DFT-PBEsol predicts that tetragonal Nb12MoW3 (I4/mmm, #139) (+0.5% (001) biaxial strain) has a cell volume per atom of 17 A^3/atom.

MS1 predicts that tetragonal ZrPt2Si2 (I4/mmm, #139) has a cell volume per atom of 16 A^3/atom.

MACE-MPA-0 (machine-learned potential) gives orthorhombic CrCo5 (Cmmm, #65) a cell volume per atom of 11 A^3/atom.

DFT-r2SCAN gives HgAs2 (Pna21) a cell volume per atom of 28 A^3/atom.

PET-OMat-S (machine-learned potential) predicts that tetragonal TaPd6Al (P4/mmm, #123) has a cell volume per atom of 15 A^3/atom.

DFT-r2SCAN predicts that tetragonal NiAg4 (I4/mmm, #139) has a cell volume per atom of 16 A^3/atom.

DFT-HSE06 gives tetragonal Ag4Ge (P4/nbm, #125) a cell volume per atom of 18 A^3/atom.

DFT-r2SCAN predicts that hexagonal Ta2NbN3 (P-6, #174) (+0.75% (0001) biaxial strain) has a cell volume per atom of 12 A^3/atom.

DFT-PBEsol predicts that Sr3Ta2O8 (R-3m) (-1% uniaxial strain along [1-100]) has a cell volume per atom of 16 A^3/atom.

TM gives BaGa2B2Se7 (R32) a cell volume per atom of 32 A^3/atom.

DFT-PBEsol gives orthorhombic BaCa3Se4 (Imma, #74) a cell volume per atom of 28 A^3/atom.

SCAN predicts that Bi2CN2O2 (P-3m1) has a cell volume per atom of 16 A^3/atom.